DFT results

| compound | space group | system | functional | result |
|---|---|---|---|---|
| InLiSSe | I2_12_12_1, no. 24 | +1.5% uniaxial strain parallel to [100] | DFT (r2SCAN) | longest Se–X distance (X = first-shell neighbor) 2.584 angstrom; ⟨ε⊥⟩ -0.525 % |
| ZrSn2S4Se2 | Cm | +1.5% biaxial strain in the (010) plane | r2SCAN+D3(BJ) | longest Se–X distance (X = first-shell neighbor) 2.828 angstrom; εzz (z normal to the (010) plane) -0.425 % |
| HgCdSeTe | Pm, no. 6 | +0.8% uniaxial strain parallel to [001] | DFT (r2SCAN) | longest Se–X distance (X = first-shell neighbor) 2.735 angstrom; ⟨ε⊥⟩ -0.285 % |
| Hf3Se4Te2 | C2/m, no. 12 | (100) biaxial strain, ε = -1.5% | r2SCAN+D3(BJ) | longest Se–X distance (X = first-shell neighbor) 2.672 angstrom; εzz (z normal to the (100) plane) 1.228 % |
| RuPSe | P2_1/c, no. 14 | P = 9 GPa | DFT (r2SCAN) | longest Se–X distance (X = first-shell neighbor) 2.409 angstrom; relative volume change -4.787 % |
| SnK2Se3 | P-1, no. 2 | (001) biaxial strain, ε = -1.5% | DFT (r2SCAN) | longest Se–X distance (X = first-shell neighbor) 2.622 angstrom; εzz (z normal to the (001) plane) 1.355 % |
| Sc2Ag2S3Se | C2, no. 5 | (001) biaxial strain, ε = -2% | DFT (r2SCAN) | longest Se–X distance (X = first-shell neighbor) 2.684 angstrom; εzz (z normal to the (001) plane) 3.067 % |
| Sn2Al2Se3S | Fmm2, no. 42 | -3% uniaxial strain parallel to [010] | DFT (r2SCAN) | longest Se–X distance (X = first-shell neighbor) 2.428 angstrom; ⟨ε⊥⟩ 0.925 % |
| ZnMg4S2Se3 | Imm2, no. 44 | (001) biaxial strain, ε = -0.75% | DFT (r2SCAN) | longest Se–X distance (X = first-shell neighbor) 2.571 angstrom; εzz (z normal to the (001) plane) 0.996 % |
| HgCu2SiSeS2Te | Cm, no. 8 | -1% uniaxial strain parallel to [100] | hybrid DFT (HSE06) | longest Se–X distance (X = first-shell neighbor) 2.603 angstrom; ⟨ε⊥⟩ 0.276 % |